{"formula": "KMgP", "sg": "P4/nmm, No. 129", "xc": "PBEsol+D3(BJ)", "lowest optical phonon at the zone centre (negative if imaginary) [cm⁻¹]": 117.3}
{"formula": "Cs2RbF3", "sg": "I4/mmm, No. 139", "case": "(110)-plane biaxial strain: +2.4%", "xc": "PBE", "lowest optical phonon at the zone centre (negative if imaginary) [cm⁻¹]": 35.68, "mean electronic relative permittivity": 2.186}
{"formula": "BiSbBr6", "case": "sheet", "xc": "LDA", "lowest optical phonon at the zone centre (negative if imaginary) [cm⁻¹]": 28.64}
{"formula": "ordered Sc0.8Al0.2N", "sg": "I4/mmm, No. 139", "xc": "SevenNet-l3i5 (machine-learned potential)", "lowest optical phonon at the zone centre (negative if imaginary) [cm⁻¹]": -170.0}